First-principles data

- antifluorite Li2O, +2.4% biaxial strain in the (110) plane, other dimensions held: HSE06+BSE binding energy of the lowest Q = 0 exciton 0.923 eV, energy of the first bright exciton 5.835 eV, real part of the complex refractive index at 589 nm with excitonic effects 1.822; vs experiment: unstrained Li2O (cubic, Fm-3m): refractive index = 1.644 (at 589 nm, 298 K)
- rhombohedral Na2CaGeCl6 [R3, #146], -2.25% biaxial strain in the (0001) plane, other dimensions held: HSE06+BSE binding energy of the lowest Q = 0 exciton 0.879 eV, energy of the first bright exciton 4.275 eV, real part of the complex refractive index at 589 nm with excitonic effects 2.026
- La2TeSeO6F2 [P1]: HSE06+BSE (remark: doubtful) binding energy of the lowest Q = 0 exciton 1.359 eV, energy of the first bright exciton 4.048 eV, real part of the complex refractive index at 589 nm with excitonic effects 1.871
- wolframite-type ScTaO4, +0.75% biaxial strain in the (010) plane: HSE06+BSE binding energy of the lowest Q = 0 exciton 0.632 eV, energy of the first bright exciton 5.261 eV, real part of the complex refractive index at 589 nm with excitonic effects 2.264
- AgBaIrH6 [F-43m]: HSE06+BSE binding energy of the lowest Q = 0 exciton 0.571 eV, real part of the complex refractive index at 589 nm with excitonic effects 2.430
- orthorhombic Li4BrCl3 [Amm2, #38]: HSE06+BSE binding energy of the lowest Q = 0 exciton 0.967 eV, energy of the first bright exciton 5.541 eV, real part of the complex refractive index at 589 nm with excitonic effects 1.742
- rhombohedral GaSCl [R3m, #160], on the lattice of AlSCl: HSE06+BSE binding energy of the lowest Q = 0 exciton 0.371 eV, energy of the first bright exciton 3.661 eV, real part of the complex refractive index at 589 nm with excitonic effects 2.260
- orthorhombic SeOF2 [Pca21, #29], at 4 GPa: G0W0+BSE binding energy of the lowest Q = 0 exciton 0.987 eV, real part of the complex refractive index at 589 nm with excitonic effects 1.839
- orthorhombic BaSrHf2O6 [Imm2, #44]: HSE06+BSE binding energy of the lowest Q = 0 exciton 0.505 eV, real part of the complex refractive index at 589 nm with excitonic effects 2.155
- orthorhombic N3Cl [Cmc21, #36]: G0W0+BSE binding energy of the lowest Q = 0 exciton 3.810 eV, energy of the first bright exciton 3.974 eV
- wurtzite BN, -2.4% uniaxial strain along [1-100]: HSE06+BSE binding energy of the lowest Q = 0 exciton 0.443 eV, real part of the complex refractive index at 589 nm with excitonic effects 2.191; vs experiment: unstrained BN (hexagonal, P63/mmc): exciton binding energy = 130 meV, or 0.13 eV; unstrained BN (zincblende, F-43m): refractive index = 2.117 (visible range)
- rhombohedral TlBiF6 [R-3m, #166]: G0W0+BSE binding energy of the lowest Q = 0 exciton 1.548 eV, energy of the first bright exciton 3.727 eV, real part of the complex refractive index at 589 nm with excitonic effects 1.735
- cubic Zn2TiO4 [Fd-3m, #227], on the lattice of Zn2HfO4: HSE06+BSE binding energy of the lowest Q = 0 exciton 0.738 eV, energy of the first bright exciton 4.312 eV, real part of the complex refractive index at 589 nm with excitonic effects 2.149; vs experiment: unstrained Zn2TiO4 (Fd-3m): refractive index = 2.17 (at 589 nm)
- PB3O6 [C2]: HSE06+BSE binding energy of the lowest Q = 0 exciton 1.091 eV, energy of the first bright exciton 5.087 eV, real part of the complex refractive index at 589 nm with excitonic effects 1.879
- tetragonal YLuTaAsO8 [I-4m2, #119]: HSE06+BSE (remark: doubtful) binding energy of the lowest Q = 0 exciton 0.819 eV, energy of the first bright exciton 5.322 eV, real part of the complex refractive index at 589 nm with excitonic effects 1.966
- monoclinic BaAg2TiF8 [P2/m, #10]: HSE06+BSE binding energy of the lowest Q = 0 exciton 1.385 eV, energy of the first bright exciton 2.559 eV
- rhombohedral MgZrO3 [R-3, #148]: HSE06+BSE binding energy of the lowest Q = 0 exciton 0.943 eV, energy of the first bright exciton 5.353 eV, real part of the complex refractive index at 589 nm with excitonic effects 2.079
- rhombohedral SrHfO3 [R-3c, #167]: HSE06+BSE binding energy of the lowest Q = 0 exciton 0.617 eV, real part of the complex refractive index at 589 nm with excitonic effects 2.067
- tetragonal Na2Li2Cl3Br [P4/mmm, #123]: HSE06+BSE binding energy of the lowest Q = 0 exciton 0.762 eV, energy of the first bright exciton 5.799 eV, real part of the complex refractive index at 589 nm with excitonic effects 1.842
- trigonal Rb2TeO3 [P321, #150], on the lattice of Cs2TeO3: HSE06+BSE binding energy of the lowest Q = 0 exciton 1.972 eV, energy of the first bright exciton 3.190 eV, real part of the complex refractive index at 589 nm with excitonic effects 1.788
- orthorhombic Ta2O5 [Pmmn, #59], +0.8% biaxial strain in the (100) plane: HSE06+BSE (remark: doubtful: the reference from which the result counts may be unsound) binding energy of the lowest Q = 0 exciton 0.776 eV
- tetragonal Mg6ZnO7 [I4/mmm, #139]: HSE06+BSE binding energy of the lowest Q = 0 exciton 0.632 eV, energy of the first bright exciton 5.103 eV, real part of the complex refractive index at 589 nm with excitonic effects 1.787
- orthorhombic BaSrSb2O4Cl2 [Amm2, #38]: G0W0+BSE binding energy of the lowest Q = 0 exciton 0.703 eV, real part of the complex refractive index at 589 nm with excitonic effects 2.066
- scheelite-type CaMoO4 [I41/a]: G0W0+BSE binding energy of the lowest Q = 0 exciton 1.368 eV, energy of the first bright exciton 4.477 eV, real part of the complex refractive index at 589 nm with excitonic effects 2.046; vs experiment: refractive index = 1.97 (powellite, at 589 nm, single listed index)
- tetragonal LaY3O4F4 [I4mm, #107]: HSE06+BSE (remark: doubtful) binding energy of the lowest Q = 0 exciton 1.154 eV, energy of the first bright exciton 5.432 eV, real part of the complex refractive index at 589 nm with excitonic effects 1.895
- trigonal RbLiTiF6 [P312, #149]: G0W0+BSE binding energy of the lowest Q = 0 exciton 3.973 eV, energy of the first bright exciton 6.496 eV, real part of the complex refractive index at 589 nm with excitonic effects 1.461
- rhombohedral BaBiAsB2O7 [R3, #146]: HSE06+BSE binding energy of the lowest Q = 0 exciton 0.787 eV, energy of the first bright exciton 3.969 eV, real part of the complex refractive index at 589 nm with excitonic effects 2.050
- zinc-blende BeO: HSE06+BSE binding energy of the lowest Q = 0 exciton 0.735 eV, energy of the first bright exciton 8.690 eV, real part of the complex refractive index at 589 nm with excitonic effects 1.781; vs experiment: BeO (hexagonal, P63mc): refractive index = 1.72 (at 589 nm); BeO (wurtzite, P63mc): exciton binding energy = 175 meV
- monoclinic SiO2 [P21, #4], at 16 GPa: HSE06+BSE binding energy of the lowest Q = 0 exciton 0.913 eV, real part of the complex refractive index at 589 nm with excitonic effects 1.683; vs experiment: SiO2 (amorphous) at ambient pressure: refractive index = 1.46 (infrared); SiO2 (α-quartz, P3121) at ambient pressure: exciton binding energy = 0.6 eV (single crystal, approximate, absorption edge minus first exciton peak)
- monoclinic AsNO [Cc, #9], on the lattice of PNO: G0W0+BSE binding energy of the lowest Q = 0 exciton 0.552 eV, energy of the first bright exciton 5.181 eV, real part of the complex refractive index at 589 nm with excitonic effects 2.057
- RbScO2 [P63/mmc], at 3 GPa: G0W0+BSE binding energy of the lowest Q = 0 exciton 0.579 eV, real part of the complex refractive index at 589 nm with excitonic effects 2.026
- trigonal AlBiO4 [P3121, #152]: HSE06+BSE binding energy of the lowest Q = 0 exciton 1.099 eV, energy of the first bright exciton 2.088 eV